DFT results

Task: estimate the PBE0-D3(BJ) result for the gas-phase reaction Cu(EtCp)2 → Cu(EtCp) + EtCp (remark: not checked against measurements; the functionals disagree widely).
Answer: reaction enthalpy for bond cleavage at 298 K 214.8 kJ/mol and reaction entropy at 298 K and 1 bar 195 J/(mol K)

Task: estimate the r²SCAN-D4//PBE0-D3(BJ) result for the gas-phase reaction SeHPh → SeH + Ph (remark: not checked against measurements).
Answer: reaction enthalpy for bond cleavage at 298 K 296.1 kJ/mol

Task: estimate the CCSD(T)//PBE0-D3(BJ) result for the gas-phase reaction Ru(CO)4(PEt3) → Ru(CO)3(PEt3) + CO.
Answer: reaction enthalpy for bond cleavage at 298 K 135.9 kJ/mol

Q: What does r²SCAN-D4//PBE0-D3(BJ) give for the gas-phase reaction NiMe2(tmeda) → NiMe2 + tmeda (tmeda: tetramethylethylenediamine) (remark: not checked against measurements; a ground state's spin is unsure)?
A: The reaction enthalpy for bond cleavage at 298 K is 202.6 kJ/mol.